{"compound": "KCd2F5", "space_group": "Immm", "method": "DFT (PBEsol)", "remark": "doubtful", "directionally averaged hole effective mass (harmonic mean) [m_0]": 8.181}
{"compound": "CsS2SeTi (110)", "space_group": "P-1, triclinic", "system": "10.3 Å film", "method": "DFT (PBEsol)", "γ_surf [J/m^2]": 0.6}
{"compound": "Cl6In2NaSc", "space_group": "R3, rhombohedral", "system": "Cd substituting for In (site 2 of 2), 1 in 8", "method": "DFT (PBEsol)", "calculated largest gap near E_F [eV]": 1.582, "calculated ε(lowest unoccupied) − ε(highest occupied) [eV]": 0.340}
{"compound": "CaPtZnAl2", "space_group": "I4mm", "method": "optPBE-vdW", "electronic DOS in a window of about ±0.4 eV centered on the Fermi energy [states/eV per atom]": 0.488}